First-principles data

Calculations on TiReTc2 in Fm-3m with r2SCAN yield a volume of 14.6 A^3/atom.

Calculations on KCd2 in Fd-3m with PBEsol yield a magnetic moment of 0.00 μB/atom.

Calculations on KMo2SbO8 in P-1 with r2SCAN yield a magnetic moment of 0.00 μB/atom.

With HSE06, we obtain for CdZn(SeCN)4 (zinc cadmium selenocyanate) in P1 a theoretical direct band gap of 4.36 eV.

With r2SCAN, we obtain for KBaP in P-62m a theoretical direct band gap of 1.02 eV.

Calculations on Ag2AlIO6 in Fm-3m with HSE06 yield a theoretical bandgap energy of 1.38 eV.

With r2SCAN, we obtain for Ag4PbSI4 in P3m1 a mass density of 5.89 g/cm3, a signed distance to the hull of all other phases (positive above) of 42 meV/atom and a cohesive energy of the solid of 2.57 eV/atom.

With HSE06+D3, we obtain for I-copper tungsten sulfide a volume of 20.1 A^3/atom.